{"compound": "C11b CuZr2", "method": "PET-MAD, harmonic (on a structure that the potential relaxed and DFT didn't)", "lowest Γ-point optical phonon frequency from a machine-learned potential (negative if imaginary) [1/cm]": 133, "highest zone-centre mode wavenumber from an ML force field neglecting LO/TO splitting [1/cm]": 209, "MLIP-predicted frequency of the softest cell-doubling mode (negative for an unstable mode) [1/cm]": 37, "largest imaginary phonon frequency from a machine-learning potential (given as negative, 0 if none) [1/cm]": 0, "upper limit of the phonon spectrum predicted by an ML potential [1/cm]": 209, "average vibrational frequency calculated with a machine-learned force field [1/cm]": 132}
{"compound": "PtSSe", "space_group": "R3m", "method": "a learned potential, harmonic, on a structure that the potential relaxed and DFT didn't", "lowest Γ-point optical phonon frequency from a machine-learned potential (negative if imaginary) [1/cm]": 218, "highest zone-centre mode wavenumber from an ML force field neglecting LO/TO splitting [1/cm]": 331, "MLIP-predicted frequency of the softest cell-doubling mode (negative for an unstable mode) [1/cm]": 23, "largest imaginary phonon frequency from a machine-learning potential (given as negative, 0 if none) [1/cm]": 0, "upper limit of the phonon spectrum predicted by an ML potential [1/cm]": 331, "average vibrational frequency calculated with a machine-learned force field [1/cm]": 212}
{"compound": "O9Sr3W2", "space_group": "R-3", "method": "a learned potential, harmonic, on a structure that the potential relaxed and DFT didn't", "lowest Γ-point optical phonon frequency from a machine-learned potential (negative if imaginary) [1/cm]": 47, "highest zone-centre mode wavenumber from an ML force field neglecting LO/TO splitting [1/cm]": 876, "MLIP-predicted frequency of the softest cell-doubling mode (negative for an unstable mode) [1/cm]": -32, "largest imaginary phonon frequency from a machine-learning potential (given as negative, 0 if none) [1/cm]": -32, "upper limit of the phonon spectrum predicted by an ML potential [1/cm]": 877}
{"compound": "AgB4Li2Mo", "space_group": "P-6m2", "method": "PET-MAD, harmonic (on a structure that the potential relaxed and DFT didn't)", "lowest Γ-point optical phonon frequency from a machine-learned potential (negative if imaginary) [1/cm]": 44, "highest zone-centre mode wavenumber from an ML force field neglecting LO/TO splitting [1/cm]": 852, "MLIP-predicted frequency of the softest cell-doubling mode (negative for an unstable mode) [1/cm]": 28, "largest imaginary phonon frequency from a machine-learning potential (given as negative, 0 if none) [1/cm]": 0, "upper limit of the phonon spectrum predicted by an ML potential [1/cm]": 926, "average vibrational frequency calculated with a machine-learned force field [1/cm]": 452}